Q: What does PET-OMAD-S (machine-learned potential) give for RbBeP in P63/mmc?
A: The E_f is -0.38 eV per atom.

Q: What does MACE-MPA-0 (machine-learned potential) give for Hf5In11 in P4mm?
A: The E_f is -0.08 eV per atom.

Task: estimate the PET-OMat-S (machine-learned potential) result for Ru2CoPt4Ti in P4/mmm (remark: not the ground state).
Answer: E_f -0.32 eV per atom

Task: estimate the r2SCAN result for Cu2HgSnSeTe3 in Ama2.
Answer: E_f -0.22 eV per atom

Task: estimate the BEEF-vdW result for Fe3Co4Ga in P4/mmm (remark: doubtful: it includes the strain energy of another functional's geometry).
Answer: E_f -0.13 eV per atom

Task: estimate the r2SCAN result for Zr2N2Te in P-3m1.
Answer: E_f -1.69 eV per atom

Task: estimate the PBEsol result for Pb2MnWO6 in P21/c (remark: not the ground state).
Answer: E_f -1.65 eV per atom

Q: What does r2SCAN give for TaMo6Cr in Cm?
A: The E_f is 0.02 eV per atom.

Q: What does revTPSS give for Sn2Ge3Se2Te3 in C2/m (remark: doubtful: it includes the strain energy of another functional's geometry)?
A: The E_f is -0.22 eV per atom.

Task: estimate the BEEF-vdW result for Sr3Al2Sn4 in C2/m (remark: doubtful: it includes the strain energy of another functional's geometry).
Answer: E_f -0.43 eV per atom

Task: estimate the HSE06 result for FrLiHgTe2 in I-4m2.
Answer: E_f -0.88 eV per atom

Q: What does HSE06 give for Pt3Al5 in Cmmm (remark: doubtful: it includes the strain energy of another functional's geometry)?
A: The E_f is -0.87 eV per atom.

Q: What does r2SCAN give for SbAlAs2 in P3m1?
A: The E_f is -0.13 eV per atom.

Task: estimate the HSE06 result for Sr2LuFeO6 in Fm-3m.
Answer: E_f -2.47 eV per atom

Q: What does PET-OMat-S (machine-learned potential) give for PbGa2Te4 in Cccm?
A: The E_f is -0.34 eV per atom.

Q: What does r2SCAN give for ZrSe2O6 in P-3m1 (remark: doubtful: it includes the strain energy of another functional's geometry)?
A: The E_f is -1.79 eV per atom.
As measured, ZrSe2O6 (phase not stated) has a formation enthalpy of -1609.5 kJ/mol (298.15 K, HF solution calorimetry).

Task: estimate the PET-OMat-S (machine-learned potential) result for HgZn3SSe3 in Cm.
Answer: E_f -0.58 eV per atom

Task: estimate the vdW-DF-cx result for InNbF5 in Imma (remark: doubtful: it includes the strain energy of another functional's geometry).
Answer: E_f -2.69 eV per atom

Task: estimate the LDA result for Cd3Hg5S7Se in P3m1.
Answer: E_f -0.53 eV per atom

Task: estimate the MACE-MPA-0 (machine-learned potential) result for VMo2PtS8 in P2/m (remark: doubtful: it includes the strain energy of another functional's geometry).
Answer: E_f -0.50 eV per atom

Task: estimate the r²SCAN+D3(BJ) result for SnZrS2Se2 in C2/m.
Answer: E_f -1.03 eV per atom

Q: What does rev-vdW-DF2 give for Se2Br in C2/m?
A: The E_f is -0.16 eV per atom.

Q: What does r²SCAN+D3(BJ) give for Rb3NaAu2As2 in Pm (remark: doubtful: it includes the strain energy of another functional's geometry)?
A: The E_f is -0.56 eV per atom.

Q: What does PBEsol give for Mn5Si2Al in I4/mmm?
A: The E_f is -0.32 eV per atom.

Q: What does LDA give for Mg4Ag2Au4InGa in P2/m (remark: doubtful: it includes the strain energy of another functional's geometry)?
A: The E_f is -0.41 eV per atom.

Q: What does LDA give for MgZrIrIn in F-43m?
A: The E_f is -0.54 eV per atom.

Q: What does HSE06 give for TlSbF6 in R-3m (started as R-3m)?
A: The E_f is -2.36 eV per atom.

Task: estimate the vdW-DF2 result for CI2OS in P21/c.
Answer: E_f -0.47 eV per atom

Task: estimate the LDA result for Zr3As4 in I-43d.
Answer: E_f -1.03 eV per atom

Task: estimate the LDA result for BaSrCu3O5 in C2/m (C2/m order with 100% unlike pairs) (remark: doubtful: it includes the strain energy of another functional's geometry).
Answer: E_f -1.76 eV per atom

Task: estimate the PBEsol result for Sc2SiSe in R-3m.
Answer: E_f -1.22 eV per atom

Q: What does PBEsol give for In4GeTe3 in I4/mmm?
A: The E_f is -0.15 eV per atom.